First-principles data

Q: What does optB86b-vdW give for a neutral missing Hf atom in C2 Hf1 Ta1 V1 (#160) (periodic cell with 35 atoms)?
A: The D(E) averaged from about 0.4 eV below to about 0.4 eV above E$_{F}$ is 0.495 states/eV per atom.

Task: estimate the HISS result for RuSn2 (I4/mcm).
Answer: D(E) averaged from about 0.4 eV below to about 0.4 eV above E$_{F}$ 0.416 states/eV per atom

Task: estimate the GGA-PBEsol result for a neutral missing Au atom (site 3 of 5) in Au5 Ca4 Si3 (#8) (periodic cell with 36 atoms) (remark: doubtful: the average over energy may be far from the value at the Fermi level itself, and can even change the other way).
Answer: D(E) averaged from about 0.4 eV below to about 0.4 eV above E$_{F}$ 0.354 states/eV per atom

Q: What does N12 give for TiNbO4 (Pmma)?
A: The D(E) averaged from about 0.4 eV below to about 0.4 eV above E$_{F}$ is 0.580 states/eV per atom, the spin polarisation near the Fermi level is 14.67 % and the maximum local spin moment is 0.238 μ_B.

Task: estimate the HSE12s result for Al1 N3 Sc4 (#194).
Answer: D(E) averaged from about 0.4 eV below to about 0.4 eV above E$_{F}$ 0.184 states/eV per atom, arithmetic mean of the Voigt and Reuss shear moduli 118.9 GPa, aggregate Young's modulus Y (VRH) 283.3 GPa, single-crystal elastic constant C11 328.8 GPa, single-crystal elastic constant C12 86.48 GPa and single-crystal elastic constant C13 59.02 GPa

Task: estimate the r²SCAN result for a neutral Pt-on-Sn antisite in RhPtPdSn (Pmmm) (32-atom cell).
Answer: D(E) averaged from about 0.4 eV below to about 0.4 eV above E$_{F}$ 0.891 states/eV per atom

Q: What does r²SCAN+SOC give for a neutral native C interstitial in C1 Nb10 Si6 (#162) (periodic cell with 34 atoms)?
A: The D(E) averaged from about 0.4 eV below to about 0.4 eV above E$_{F}$ is 0.461 states/eV per atom.

Task: estimate the r²SCAN result for a substitutional Si impurity at the Pt site in L10 NiPt (1 of 16 replaced).
Answer: D(E) averaged from about 0.4 eV below to about 0.4 eV above E$_{F}$ 0.932 states/eV per atom, spin polarisation near the Fermi level -56.36 %, M$_{tot}$ per cell 19 μ_B and maximum local spin moment 0.971 μ_B